Simulation summary

Sr2CoInO5 in Cmc2_1 (absolute temperature 300 K) was studied in r2SCAN+U, where its cubic anharmonic force as a percentage of the harmonic force at classical thermal displacements equals 18, its percent of heat-carrying phonon scattering due to four-phonon processes equals 12 and its tunnelling contribution as a percentage of thermal conductivity equals 14.